First-principles data

When P9S2Se4 in P-1, #2 (cell parameters taken from As9Se4S2) is calculated with BEEF-vdW, the calculated band-gap energy is 0.00 eV.
We ran BLYP on Ir4P3Sr in P4/mmm, #123 and found that its formation enthalpy is -0.62 eV per atom.